## LaCoSn6 (space group P4/mmm), at 1 GPa
r²SCAN+rVV10 results
density of states within about 0.2 eV of the Fermi energy: 0.790 states/eV per atom

## Al2BaGeO6 (space group R-3, rhombohedral)
DD-r²SCANH results
calculated direct gap E_g,dir: 7.449 eV

## ReLi2Se3 (space group R-3c, rhombohedral)
DFT (r2SCAN) results
heat of formation: -0.66 eV/atom

## La2SiBr2 (space group P-3m1, trigonal)
HSE06+D3(BJ) results
average volume per atom: 31.6 Å3/atom

## BiSn2Au (space group R-3m, rhombohedral)
DFT (r2SCAN) results
average volume per atom: 28.5 Å3/atom

## TiScNa2S4 (space group P2/m, monoclinic)
PBEsol+U+SOC results
magnetic moment per atom: 0.12 μB per atom

## SnHf4S3Se7 (space group P3m1, trigonal), -1.6% uniaxial strain along [1-100]
PBE0 results
calculated bandgap energy: 1.48 eV

## BiTi7 (space group I4/mmm, tetragonal), -3% biaxial strain in the (110) plane
MACE-MPA-0 (machine-learned potential) results
average volume per atom: 17.3 Å3/atom

## LaYTa2O8 (space group P2), +1.2% shear strain between [010] and [001]
DFT (PBEsol) results
strain energy: 0.364 meV per atom
σ_shear: 0.760 GPa

## Zn3AuAl2 (space group R-3m, rhombohedral), on the lattice of Mg2AuZn3
DFT (r2SCAN) results
mean nearest-neighbour (NN) spacing: 2.725 Å
mean bond length between the Al site and its 16 nearest neighbours: 3.081 Å

## CdFeMn (space group Pnma, orthorhombic), on the lattice of MnFeGa
PBEsol+DMFT results
maximum long-time d-shell magnetic moment in the paramagnetic phase: 2.313 μ_B
max. d-shell μ_inst: 2.854 μ_B

## Ru2RhNi2Ga5 (space group R-3m), +1% uniaxial strain along [0001]
DFT (r2SCAN) results
density of states within about 0.2 eV of the Fermi energy: 0.388 states/eV per atom
strain energy: 0.839 meV per atom
uniaxial stress (tension positive): 2.182 GPa

## In4Ni (space group Im-3m, cubic)
HSEsol results
calculated bandgap energy: 0.00 eV

## H2AlCl5 (space group P1, triclinic)
SevenNet-l3i5+D3(BJ) (machine-learned potential) results
average volume per atom: 23.1 Å3/atom

## TaNbSn4 (space group I422), +1.5% biaxial strain in the (110) plane
hybrid DFT (HSE06) results
calculated bandgap energy: 0.00 eV

## BiCuTe (space group C2/c, monoclinic), on the lattice of AuBiTe
DFT (r2SCAN) results
mean nearest-neighbour (NN) spacing: 2.654 Å